compound; space group; system; method; remark; magnetic moment [μB per atom]
Ba3SrNi4F16; Cm; -; PBE+U; -; 0.00
MnSe; R-3m; +0.75% biaxial strain in the (0001) plane; GGA-PBEsol; -; 0.00
Sr2MnCoO6; P4/mmm; -1% biaxial strain in the (110) plane; GGA-PBE; -; 0.54
MnCoNi2; Pmmm; -2.4% biaxial strain in the (001) plane; GGA-PBE; not the ground state; 1.47